Computed values

## ZrIrIn2 in Cmcm
r2SCAN meta-GGA results
interband ε2 (0.5 eV): 42
interband ε2 (0.75 eV): 34
interband ε2 (1 eV): 36
interband ε2 (1.25 eV): 30
interband ε2 (1.5 eV): 35
interband ε2 (2 eV): 26